When ferric orthophosphate (FePO4) (I-4, no. 82) is calculated with r2SCAN+U, the average voltage vs. Li down to 1.5 V is 2.70 V, the capacity for lithium uptake on discharge to 1.5 V is 533 mAh/g, the volume expansion on discharge to 1.5 V vs. Li metal is -11 % and the share of the capacity that could be charge-compensated by complete reduction of iron is 100 %.